Relaxed structures from a DFT study of a free-standing (111) film of 5 cation layers cut from polar orthorhombic (Pca21) Hf0.5Zr0.5O2; polar axis c, Hf and Zr in alternate planes, with 4 H2O taken up on each face and 1 × (H⁺ taken off on the positive face and H⁺ added on the negative face) per 45 Å² cell

They can include metastable forms, forms that only their symmetry keeps from distorting, and reference structures, such as a clean host or a free molecule. Many lattices were held, and may come from another functional. Learned potentials proposed many of the starting structures, and made any amorphous part.

A film (16 H, 10 Hf, 48 O and 10 Zr atoms), relaxed in r2SCAN+rVV10:
84
Lattice="7.1419 0 0 3.5415 6.3552 0 0 0 33.1" pbc="T T F"
H 3.826 3.814 7.016
O 3.144 4.433 7.302
H 2.317 3.868 7.474
H 5.676 2.618 7.665
H 7.524 2.797 7.811
O 5.828 1.683 7.864
H 5.669 5.344 7.853
H 8.717 5.903 7.905
H 7.286 0.839 8.152
O 8.26 3.214 8.283
O 5.729 4.538 8.381
O 0.835 0.399 8.715
O 8.739 5.769 8.861
O 3.691 2.672 9.255
Zr 3.608 4.803 9.58
Hf 5.248 1.389 9.866
Zr 1.884 1.864 9.857
Hf 7.169 4.565 9.959
O 6.8 2.618 10.337
O 3.393 0.301 10.39
O 9.116 3.832 10.674
O 5.099 4.735 10.873
O 6.39 0.016 11.003
O 4.525 2.112 11.802
O 1.615 1.449 11.857
O 7.271 4.682 12.149
Zr 3.477 0.463 12.602
Zr 5.388 3.711 12.699
Hf 8.833 3.387 12.816
Hf 7.166 0.242 12.869
O 3.346 4.525 13.013
O 6.966 2.306 13.397
O 5.447 5.786 13.579
O 5.18 0.229 13.691
O 2.821 2.041 13.99
O 8.168 4.098 14.711
O 5.161 3.444 14.798
O 7.255 0.301 15.12
Zr 7.03 2.47 15.531
Hf 5.225 5.375 15.721
Zr 8.926 5.733 15.657
Hf 3.594 2.274 15.841
O 3.363 0.165 15.879
O 3.376 4.315 16.362
O 5.448 1.446 16.518
O 1.595 2.219 16.623
O 6.427 4.067 16.898
O 4.597 6.077 17.662
O 8.736 5.478 17.768
O 3.669 2.319 18.069
Zr 3.456 4.49 18.516
Zr 1.791 1.385 18.554
Hf 5.236 1.05 18.697
O 6.925 2.167 18.784
Hf 7.146 4.275 18.764
O 6.907 6.323 19.25
O 8.986 3.443 19.443
O 5.186 4.184 19.572
O 9.962 6.096 19.897
O 4.556 1.751 20.635
O 1.597 1.119 20.668
O 7.305 4.405 21.059
Zr 3.396 0.129 21.363
Hf 8.754 3 21.584
Zr 5.36 3.435 21.587
O 3.249 4.198 21.736
Hf 3.556 6.331 21.757
O 6.882 2.061 22.119
O 5.355 5.479 22.229
O 8.678 6.311 22.715
O 2.722 1.597 22.846
H 5.151 0.757 23.259
H 3.408 2.087 23.35
H 8.499 4.83 23.593
O 4.832 3.042 23.671
O 8.526 3.848 23.657
H 1.376 0.305 23.995
H 4.27 3.772 23.963
O 0.422 0.154 24.104
H 7.846 3.49 24.275
H 7.232 0.978 24.534
H 5.906 2.763 24.599
O 6.755 2.519 25.158
H 6.544 2.658 26.084
